Relaxed structures from a DFT study of interstitial Li at the C core of the Frank partial of vacancy type in SiC (P63mc)

They can include metastable forms and reference structures, such as a clean host or a free molecule. Learned potentials proposed many of the starting structures, and made any amorphous part.

The defect in the dipole's cell (C360LiSi360, charge -1), relaxed in r2SCAN:
721
Lattice="15.9459 -19.0004 0.0069 16.0182 19.0004 0.1043 0 0 12.3107" pbc="T T T"
Si 21.263 -10.876 0.045
Si 19.474 -8.429 0.049
C 14.201 -6.493 0.047
C 21.253 -8.988 0.053
Si 24.8 -8.037 0.065
C 19.483 -6.542 0.071
Si 15.984 -5.928 0.066
Si 21.238 -5.862 0.074
C 16.036 -4.059 0.1
C 21.256 -3.996 0.093
Si 17.798 -3.436 0.107
Si 12.572 -3.342 0.082
C 17.881 -1.563 0.147
C 12.772 -1.522 0.127
Si 21.36 -0.913 0.149
C 8.987 2.865 0.143
Si 21.247 3.99 0.146
C 10.689 5.608 0.121
Si 7.114 5.76 0.072
C 16.011 5.93 0.123
C 21.275 5.851 0.106
Si 12.456 6.374 0.121
Si 17.769 6.571 0.115
C 7.126 7.668 0.067
C 12.469 8.255 0.098
C 17.769 8.464 0.091
Si 10.66 8.684 0.089
Si 15.992 9.079 0.091
C 10.665 10.567 0.066
Si 11.06 -0.897 0.218
Si 16.138 -0.938 0.154
C 16.125 0.929 0.189
Si 14.384 1.544 0.203
Si 19.537 1.551 0.219
C 14.293 3.408 0.162
C 19.492 3.422 0.154
Si 10.726 3.743 0.162
Si 16.029 4.054 0.151
C 11.046 0.906 0.284
C 21.276 0.917 0.301
Si 9.214 1.019 0.445
Li 8.484 -1.22 1.262
Si 6.399 0.404 1.301
C 25.258 0.461 1.345
C 8.046 -3.303 1.404
C 2.634 -2.893 1.447
Si 4.469 -2.272 1.423
C 4.48 -0.325 1.35
Si 0.785 0.326 1.427
C 16.775 -16.75 1.472
C 18.614 -14.192 1.524
C 13.232 -14.04 1.501
Si 15.032 -13.489 1.514
C 15.043 -11.572 1.543
C 9.731 -11.105 1.517
Si 13.288 -10.828 1.536
C 7.947 -8.395 1.5
Si 11.52 -8.162 1.538
C 6.176 -5.669 1.477
Si 7.989 -5.219 1.461
Si 24.23 -1.103 1.538
C 30.887 -0.306 1.538
Si 27.184 0.531 1.479
C 6.256 2.408 1.493
Si 2.658 2.883 1.476
Si 20.403 -13.501 1.553
C 20.399 -11.573 1.577
Si 18.607 -10.99 1.564
C 18.599 -9.09 1.581
C 13.271 -8.94 1.554
C 23.926 -8.739 1.603
Si 16.831 -8.454 1.576
Si 22.119 -8.3 1.597
C 16.847 -6.566 1.602
C 22.12 -6.432 1.61
C 11.528 -6.29 1.556
Si 18.611 -5.934 1.612
Si 13.342 -5.835 1.589
Si 23.868 -5.708 1.601
C 18.65 -4.062 1.64
C 13.402 -3.986 1.634
C 23.846 -3.888 1.597
Si 15.184 -3.417 1.646
Si 20.399 -3.402 1.641
Si 9.969 -3.137 1.592
Si 25.499 -2.975 1.592
C 29.11 -2.933 1.567
C 27.363 2.519 1.563
Si 29.185 3.025 1.576
Si 23.875 3.799 1.576
C 8.025 5.243 1.624
C 23.931 5.645 1.588
Si 25.753 6 1.601
Si 20.414 6.509 1.643
C 9.797 7.992 1.63
Si 7.982 8.382 1.609
C 15.125 8.424 1.634
C 20.418 8.391 1.621
Si 23.995 8.719 1.608
Si 13.331 8.944 1.632
Si 18.656 9.078 1.626
C 13.322 10.844 1.608
C 18.643 10.976 1.607
Si 11.513 11.3 1.603
Si 22.209 11.419 1.603
Si 16.861 11.636 1.605
C 11.498 13.216 1.59
C 16.844 13.559 1.584
Si 13.219 14.089 1.581
Si 18.643 14.182 1.578
Si 14.972 16.756 1.555
C 15.288 -1.554 1.694
C 20.495 -1.542 1.682
C 10.32 -1.442 1.71
Si 13.548 -0.93 1.715
Si 18.734 -0.937 1.691
C 18.696 0.928 1.748
Si 16.955 1.56 1.728
Si 8.025 3.323 1.66
C 11.677 3.325 1.711
C 16.895 3.438 1.693
C 22.091 3.36 1.689
Si 13.406 3.987 1.695
Si 18.639 4.055 1.689
C 13.373 5.843 1.664
C 18.641 5.932 1.657
Si 9.774 6.107 1.65
Si 15.124 6.535 1.658
C 13.561 0.921 1.751
Si 11.813 1.501 1.797
Si 22.166 1.515 1.879
C 8.249 0.522 2.034
C 7.161 -0.511 2.702
Si 24.477 1.275 2.83
Si 7.194 -2.522 2.938
Si 3.557 0.313 2.92
C 14.036 -16.692 3.006
Si 15.87 -16.098 3.017
C 15.912 -14.172 3.05
Si 12.381 -13.301 3.044
Si 8.848 -7.857 3.039
C 8.836 -5.964 3.02
Si 5.318 -4.942 3.009
C 5.351 -2.998 2.972
C 1.706 -0.321 2.959
C 28.056 -0.27 3.04
C 3.565 2.247 3.014
Si 5.37 2.952 3.039
Si 17.712 -13.552 3.067
C 17.718 -11.632 3.096
C 12.384 -11.389 3.07
Si 15.944 -10.969 3.088
Si 21.263 -10.875 3.126
Si 10.638 -10.576 3.06
C 15.938 -9.075 3.108
C 21.253 -8.987 3.131
C 10.603 -8.689 3.072
Si 14.181 -8.37 3.1
Si 19.474 -8.429 3.127
Si 24.8 -8.037 3.143
C 14.201 -6.493 3.126
C 19.483 -6.542 3.148
C 24.802 -6.165 3.139
Si 15.984 -5.929 3.144
Si 10.675 -5.616 3.113
Si 26.523 -5.267 3.135
Si 22.993 -3.315 3.136
C 26.495 -3.337 3.128
Si 28.159 -2.333 3.101
C 23.158 -1.418 3.11
Si 29.958 0.356 3.074
C 24.696 3.092 3.094
Si 26.542 3.323 3.112
C 5.371 4.907 3.096
C 26.6 5.244 3.136
Si 23.073 6.328 3.139
C 7.125 7.671 3.147
C 23.077 8.201 3.146
C 10.665 10.568 3.145
C 21.307 10.847 3.143
C 15.976 10.983 3.147
Si 14.176 11.554 3.143
Si 19.541 11.589 3.141
C 14.149 13.495 3.124
C 19.532 13.509 3.12
Si 15.931 14.19 3.119
C 15.902 16.118 3.097
Si 17.728 16.755 3.085
Si 21.238 -5.862 3.152
C 16.036 -4.06 3.179
C 21.256 -3.996 3.171
C 10.734 -3.789 3.189
Si 17.797 -3.436 3.185
Si 12.554 -3.335 3.186
C 17.879 -1.563 3.225
Si 16.135 -0.937 3.235
Si 21.361 -0.913 3.227
C 9.021 2.982 3.24
C 14.294 3.408 3.238
C 19.492 3.422 3.232
Si 10.741 3.783 3.24
Si 21.247 3.99 3.223
Si 16.029 4.055 3.228
C 10.7 5.635 3.198
Si 7.113 5.764 3.152
C 16.01 5.93 3.201
C 21.275 5.851 3.183
Si 12.461 6.384 3.198
Si 17.769 6.571 3.193
C 12.472 8.262 3.176
C 17.769 8.464 3.169
Si 10.661 8.685 3.167
Si 21.323 8.957 3.155
Si 15.992 9.079 3.169
C 12.714 -1.511 3.283
Si 10.969 -0.892 3.257
C 10.976 0.905 3.329
C 16.124 0.93 3.267
Si 14.381 1.544 3.276
Si 19.538 1.552 3.297
C 21.276 0.917 3.379
Si 9.15 1.132 3.446
Si 6.299 0.229 4.318
C 4.457 -0.358 4.445
C 25.258 0.461 4.422
Si 7.977 -5.234 4.543
C 8.003 -3.337 4.498
C 2.624 -2.903 4.524
Si 4.453 -2.302 4.502
Si 0.783 0.325 4.507
C 16.773 -16.751 4.553
C 18.613 -14.194 4.605
C 13.232 -14.04 4.579
Si 15.031 -13.49 4.592
Si 20.402 -13.5 4.637
C 15.043 -11.573 4.621
C 9.73 -11.105 4.596
Si 18.607 -10.99 4.643
Si 13.288 -10.829 4.614
C 13.272 -8.941 4.632
C 7.946 -8.392 4.58
Si 11.521 -8.165 4.621
C 11.535 -6.296 4.646
C 6.167 -5.677 4.555
C 29.109 -2.933 4.645
Si 24.231 -1.103 4.616
C 30.887 -0.306 4.617
Si 27.184 0.531 4.556
C 6.339 2.305 4.555
C 27.363 2.519 4.64
Si 2.655 2.881 4.556
Si 14.971 16.756 4.633
C 20.399 -11.573 4.66
C 18.599 -9.091 4.659
C 23.926 -8.739 4.681
Si 16.831 -8.455 4.654
Si 22.119 -8.3 4.675
C 16.849 -6.567 4.679
C 22.12 -6.432 4.687
Si 18.612 -5.934 4.69
Si 13.347 -5.838 4.669
Si 23.868 -5.708 4.679
C 18.652 -4.061 4.717
C 13.411 -3.991 4.716
C 23.847 -3.888 4.675
Si 15.189 -3.418 4.726
Si 20.4 -3.402 4.718
Si 9.825 -3.02 4.68
Si 25.5 -2.975 4.67
Si 29.185 3.025 4.654
Si 8.039 3.347 4.729
Si 23.876 3.799 4.654
C 8.017 5.254 4.713
C 23.931 5.644 4.665
C 13.372 5.841 4.741
C 18.641 5.932 4.735
Si 25.753 6 4.679
Si 9.775 6.108 4.729
Si 15.124 6.535 4.736
Si 20.414 6.509 4.72
C 9.797 7.992 4.711
Si 7.981 8.382 4.689
C 15.124 8.423 4.713
C 20.418 8.391 4.699
Si 23.995 8.72 4.686
Si 13.331 8.944 4.71
Si 18.656 9.078 4.703
C 13.322 10.844 4.687
C 18.644 10.977 4.684
Si 11.513 11.3 4.681
Si 22.204 11.416 4.68
Si 16.86 11.634 4.682
C 11.498 13.216 4.668
C 16.842 13.556 4.661
Si 13.219 14.089 4.659
Si 18.64 14.175 4.654
C 15.292 -1.554 4.777
C 20.495 -1.542 4.759
Si 13.559 -0.92 4.797
Si 18.735 -0.936 4.768
C 13.55 0.925 4.819
C 18.696 0.929 4.825
Si 11.795 1.492 4.849
Si 16.955 1.562 4.804
C 11.68 3.317 4.78
C 16.896 3.439 4.771
C 22.091 3.36 4.766
Si 13.408 3.984 4.772
Si 18.639 4.056 4.766
C 9.942 -1.184 4.857
Si 22.166 1.515 4.956
C 8.757 -0.063 5.096
C 7.27 -0.55 5.691
Si 24.477 1.274 5.908
C 5.346 -3.003 6.049
Si 7.185 -2.506 5.981
C 1.707 -0.323 6.04
Si 3.553 0.306 6.007
C 14.036 -16.692 6.085
Si 15.869 -16.098 6.096
C 15.91 -14.172 6.128
Si 17.711 -13.553 6.145
Si 12.381 -13.301 6.122
C 12.383 -11.39 6.148
Si 10.636 -10.577 6.139
Si 8.851 -7.855 6.118
C 8.84 -5.959 6.097
Si 5.317 -4.945 6.086
C 28.056 -0.27 6.119
C 3.58 2.24 6.085
Si 5.404 2.915 6.109
C 17.717 -11.634 6.174
Si 15.943 -10.97 6.166
Si 21.263 -10.875 6.206
C 15.939 -9.076 6.186
C 21.254 -8.987 6.209
C 10.601 -8.691 6.15
Si 14.183 -8.37 6.178
Si 19.475 -8.43 6.204
Si 24.801 -8.037 6.221
C 14.206 -6.495 6.204
C 19.485 -6.543 6.225
C 24.803 -6.166 6.217
Si 15.988 -5.93 6.222
Si 21.239 -5.862 6.229
Si 10.67 -5.578 6.17
Si 26.523 -5.267 6.213
C 21.258 -3.996 6.248
C 10.717 -3.714 6.221
Si 22.994 -3.314 6.213
C 26.494 -3.337 6.206
Si 28.159 -2.333 6.178
C 23.159 -1.418 6.187
Si 29.957 0.355 6.153
C 24.696 3.092 6.171
Si 26.541 3.323 6.189
C 5.378 4.882 6.166
C 26.6 5.243 6.213
Si 7.111 5.762 6.236
Si 23.073 6.328 6.216
C 7.124 7.669 6.231
C 23.076 8.201 6.223
C 17.769 8.464 6.246
Si 10.66 8.684 6.246
Si 21.322 8.956 6.234
Si 15.992 9.078 6.247
C 10.665 10.567 6.223
C 21.305 10.846 6.222
C 15.976 10.982 6.225
Si 14.176 11.553 6.222
Si 19.54 11.588 6.22
C 14.149 13.495 6.202
C 19.53 13.508 6.198
Si 15.93 14.189 6.197
C 15.901 16.117 6.175
Si 17.726 16.752 6.165
C 16.041 -4.061 6.257
Si 17.8 -3.436 6.263
Si 12.556 -3.338 6.253
C 17.883 -1.563 6.303
C 12.693 -1.513 6.335
Si 16.14 -0.935 6.311
Si 21.363 -0.912 6.303
C 16.12 0.931 6.34
Si 14.377 1.549 6.349
C 8.986 2.87 6.287
C 14.294 3.41 6.316
C 19.492 3.423 6.309
Si 10.733 3.74 6.308
Si 21.247 3.99 6.301
Si 16.03 4.055 6.306
C 10.689 5.605 6.273
C 16.011 5.93 6.278
C 21.275 5.851 6.261
Si 12.456 6.373 6.275
Si 17.769 6.571 6.27
C 12.469 8.254 6.253
Si 10.975 -0.873 6.367
C 11.037 0.917 6.434
Si 19.539 1.552 6.373
C 21.277 0.917 6.456
Si 9.216 1.019 6.538
Si 6.358 0.233 7.386
C 4.489 -0.354 7.51
C 25.257 0.462 7.5
C 16.778 -16.752 7.629
C 6.169 -5.675 7.633
Si 7.978 -5.226 7.616
C 8.005 -3.32 7.561
C 2.627 -2.9 7.602
Si 4.459 -2.303 7.577
Si 0.785 0.325 7.586
Si 27.183 0.531 7.634
C 6.346 2.291 7.644
Si 2.663 2.88 7.631
C 18.614 -14.196 7.68
C 13.231 -14.04 7.656
Si 15.03 -13.489 7.67
Si 20.405 -13.514 7.71
C 15.041 -11.571 7.698
C 20.4 -11.582 7.734
C 9.729 -11.108 7.673
Si 18.608 -10.993 7.719
Si 13.286 -10.826 7.691
C 18.601 -9.093 7.737
C 13.269 -8.937 7.708
Si 16.834 -8.457 7.731
C 7.946 -8.393 7.656
Si 11.518 -8.155 7.692
C 11.528 -6.275 7.708
Si 13.347 -5.836 7.742
Si 25.5 -2.975 7.748
C 29.109 -2.933 7.722
Si 24.23 -1.103 7.694
C 30.888 -0.306 7.695
C 27.362 2.519 7.718
Si 29.184 3.025 7.731
Si 23.875 3.798 7.732
C 23.931 5.643 7.743
C 11.498 13.216 7.746
C 16.843 13.557 7.739
Si 13.219 14.089 7.737
Si 18.641 14.176 7.733
Si 14.971 16.756 7.711
C 23.928 -8.741 7.759
Si 22.121 -8.3 7.753
C 16.852 -6.569 7.756
C 22.121 -6.432 7.765
Si 18.615 -5.935 7.767
Si 23.868 -5.708 7.756
C 18.655 -4.063 7.794
C 13.409 -3.989 7.785
C 23.847 -3.888 7.753
Si 15.19 -3.419 7.799
Si 20.402 -3.402 7.795
Si 9.828 -3.014 7.76
C 15.285 -1.554 7.844
C 20.5 -1.542 7.835
Si 18.741 -0.935 7.843
Si 8.038 3.306 7.801
C 16.896 3.44 7.848
C 22.09 3.359 7.844
Si 13.407 3.987 7.85
Si 18.64 4.056 7.844
C 8.027 5.222 7.783
C 13.371 5.841 7.818
C 18.641 5.932 7.813
Si 25.752 5.998 7.756
Si 9.776 6.095 7.806
Si 15.124 6.535 7.813
Si 20.414 6.509 7.798
C 9.797 7.983 7.787
Si 7.982 8.379 7.768
C 15.124 8.423 7.79
C 20.418 8.391 7.777
Si 23.994 8.72 7.763
Si 13.329 8.94 7.788
Si 18.656 9.078 7.781
C 13.321 10.842 7.765
C 18.643 10.977 7.762
Si 11.513 11.3 7.759
Si 22.205 11.415 7.757
Si 16.86 11.634 7.76
C 9.957 -1.183 7.949
Si 13.553 -0.918 7.866
C 13.567 0.926 7.902
C 18.697 0.93 7.901
Si 16.956 1.563 7.879
C 11.677 3.318 7.861
Si 11.824 1.5 7.951
Si 22.166 1.515 8.034
C 8.769 -0.073 8.203
C 7.287 -0.561 8.773
Si 24.476 1.275 8.986
C 5.349 -3.003 9.126
Si 7.188 -2.512 9.052
C 1.716 -0.323 9.114
Si 3.569 0.308 9.083
C 14.036 -16.692 9.16
Si 15.869 -16.097 9.171
C 15.91 -14.172 9.204
Si 17.71 -13.553 9.22
Si 12.381 -13.301 9.2
C 17.716 -11.633 9.25
C 12.384 -11.39 9.225
Si 15.943 -10.97 9.243
Si 10.637 -10.578 9.213
C 10.602 -8.692 9.221
Si 8.852 -7.857 9.193
C 8.841 -5.961 9.17
Si 10.672 -5.581 9.244
Si 5.317 -4.946 9.164
C 28.056 -0.27 9.196
Si 29.957 0.356 9.23
C 3.583 2.241 9.162
Si 5.404 2.91 9.195
C 24.696 3.092 9.249
C 5.38 4.879 9.242
Si 17.727 16.753 9.242
Si 21.265 -10.878 9.279
C 15.94 -9.076 9.263
C 21.255 -8.989 9.285
Si 14.183 -8.371 9.253
Si 19.476 -8.431 9.282
Si 24.801 -8.037 9.298
C 14.207 -6.496 9.276
C 19.485 -6.543 9.304
C 24.803 -6.166 9.294
Si 15.989 -5.931 9.296
Si 21.239 -5.862 9.307
Si 26.524 -5.267 9.291
C 16.044 -4.062 9.328
C 21.257 -3.996 9.327
C 10.722 -3.719 9.291
Si 17.803 -3.436 9.337
Si 12.561 -3.341 9.328
Si 22.994 -3.314 9.291
C 26.494 -3.337 9.284
Si 28.158 -2.333 9.256
C 23.159 -1.418 9.265
Si 26.541 3.323 9.267
C 26.6 5.243 9.291
Si 7.117 5.749 9.309
C 21.275 5.851 9.339
Si 23.073 6.328 9.294
Si 17.769 6.571 9.348
C 7.126 7.66 9.303
C 23.076 8.201 9.3
C 12.469 8.253 9.331
C 17.769 8.464 9.324
Si 10.66 8.681 9.322
Si 21.322 8.956 9.311
Si 15.992 9.078 9.325
C 10.665 10.565 9.3
C 21.306 10.846 9.299
C 15.976 10.982 9.303
Si 14.176 11.553 9.299
Si 19.541 11.588 9.297
C 14.149 13.495 9.279
C 19.531 13.508 9.276
Si 15.93 14.19 9.274
C 15.902 16.118 9.253
C 17.889 -1.564 9.373
C 12.705 -1.516 9.404
Si 16.15 -0.935 9.379
Si 21.362 -0.913 9.382
C 16.129 0.932 9.417
Si 14.389 1.551 9.431
C 8.985 2.859 9.37
C 14.294 3.412 9.392
C 19.492 3.422 9.387
Si 10.732 3.739 9.392
Si 21.247 3.99 9.379
Si 16.03 4.056 9.384
C 10.687 5.603 9.353
C 16.01 5.931 9.356
Si 12.456 6.372 9.354
Si 10.989 -0.877 9.461
C 11.049 0.913 9.521
C 21.275 0.917 9.534
Si 19.537 1.552 9.451
Si 9.23 1.013 9.642
Si 6.359 0.225 10.488
C 8.011 -3.341 10.624
C 4.493 -0.355 10.59
C 25.257 0.461 10.578
C 16.774 -16.75 10.702
C 13.231 -14.04 10.734
Si 15.031 -13.489 10.747
C 9.731 -11.105 10.75
C 7.947 -8.393 10.732
C 6.168 -5.678 10.71
Si 7.981 -5.24 10.69
C 2.626 -2.9 10.679
Si 4.455 -2.302 10.652
Si 0.785 0.326 10.661
Si 27.184 0.531 10.712
C 6.34 2.297 10.737
Si 2.655 2.883 10.704
C 18.613 -14.192 10.754
Si 20.401 -13.499 10.78
C 15.043 -11.573 10.776
C 20.397 -11.573 10.806
Si 18.606 -10.989 10.795
Si 13.289 -10.829 10.768
C 18.599 -9.091 10.814
C 13.273 -8.941 10.785
C 23.927 -8.742 10.835
Si 16.831 -8.455 10.809
Si 22.121 -8.301 10.83
Si 11.522 -8.167 10.763
C 16.848 -6.567 10.834
C 22.121 -6.433 10.843
C 11.537 -6.299 10.77
Si 18.612 -5.934 10.845
Si 13.35 -5.841 10.815
Si 23.868 -5.708 10.834
C 23.846 -3.888 10.831
Si 9.838 -3.033 10.842
Si 25.499 -2.975 10.826
C 29.11 -2.932 10.8
Si 24.23 -1.103 10.772
C 30.887 -0.305 10.77
C 27.363 2.519 10.796
Si 29.185 3.025 10.809
Si 23.875 3.799 10.809
C 23.931 5.644 10.821
Si 25.753 6 10.834
Si 7.983 8.379 10.842
Si 23.995 8.72 10.84
C 13.321 10.842 10.842
C 18.643 10.976 10.84
Si 11.513 11.299 10.836
Si 22.205 11.414 10.835
Si 16.86 11.635 10.838
C 11.498 13.216 10.823
C 16.843 13.557 10.817
Si 13.219 14.089 10.815
Si 18.641 14.176 10.811
Si 14.972 16.756 10.789
C 18.651 -4.061 10.873
C 13.419 -3.996 10.853
Si 15.196 -3.419 10.871
Si 20.4 -3.402 10.874
C 15.314 -1.556 10.907
C 20.496 -1.542 10.914
Si 13.59 -0.918 10.925
Si 18.735 -0.937 10.922
Si 8.038 3.306 10.889
C 11.677 3.319 10.942
C 16.895 3.439 10.926
C 22.091 3.359 10.922
Si 13.406 3.986 10.929
Si 18.639 4.055 10.922
C 8.027 5.223 10.86
C 13.371 5.84 10.897
C 18.641 5.932 10.89
Si 9.776 6.096 10.885
Si 15.124 6.535 10.891
Si 20.414 6.509 10.876
C 9.797 7.984 10.864
C 15.124 8.423 10.868
C 20.418 8.391 10.855
Si 13.329 8.94 10.865
Si 18.656 9.078 10.858
C 9.977 -1.201 11.032
C 13.576 0.928 10.976
C 18.696 0.928 10.98
Si 11.827 1.5 11.041
Si 16.956 1.561 10.96
Si 22.165 1.515 11.112
C 8.781 -0.103 11.309
C 7.302 -0.603 11.841
Si 7.155 -2.559 12.091
Si 24.476 1.275 12.064
C 14.036 -16.692 12.238
Si 15.87 -16.097 12.249
C 8.84 -5.965 12.249
Si 5.313 -4.952 12.243
C 5.334 -3.012 12.201
C 1.709 -0.319 12.187
Si 3.564 0.317 12.163
C 3.566 2.251 12.232
C 15.912 -14.172 12.282
Si 17.712 -13.552 12.298
Si 12.381 -13.301 12.277
C 17.717 -11.632 12.328
C 12.385 -11.389 12.303
Si 15.944 -10.969 12.32
Si 10.638 -10.576 12.292
C 15.938 -9.075 12.341
C 10.604 -8.689 12.3
Si 14.181 -8.37 12.332
Si 8.849 -7.858 12.273
Si 10.683 -5.621 12.303
C 10.752 -3.795 12.325
Si 28.159 -2.333 12.334
C 23.158 -1.418 12.343
C 28.056 -0.27 12.273
Si 29.958 0.356 12.307
Si 5.367 2.958 12.267
C 24.696 3.092 12.327
Si 26.542 3.323 12.345
C 5.371 4.911 12.307
C 15.903 16.119 12.331
Si 17.73 16.758 12.321
C 24.803 -6.166 12.372
Si 26.523 -5.267 12.368
Si 22.993 -3.315 12.369
C 26.495 -3.337 12.361
C 26.6 5.244 12.369
Si 23.073 6.328 12.371
C 23.077 8.201 12.378
Si 21.323 8.957 12.39
C 21.307 10.847 12.378
C 15.976 10.983 12.381
Si 14.177 11.554 12.376
Si 19.54 11.587 12.376
C 14.149 13.496 12.356
C 19.529 13.505 12.354
Si 15.931 14.191 12.352
